2H beta-GaSe, N dopant on a Se site | the study of a defect in DD-RSH-CAM (with r2SCAN+rVV10's lattice and size correction) | E_A − E_VBM of the defect (DD-RSH-CAM) 0.58 eV | DD-RSH-CAM energy separation between the deepest defect level and the nearer of the VBM and CBM 0.58 eV
Ti2NbPd (Fm-3m) | r2SCAN+rVV10 (remark: the magnetic order is undecided) | total magnetic moment per atom 0.04 μ_B/atom
CuHg2AlSe4(102) surface (I-4) | r²SCAN | E_surf 0.34 J/m²
MnCr2O8 (P-3) | r2SCAN+rVV10 | E_exf per unit area 18.6 meV/Å^2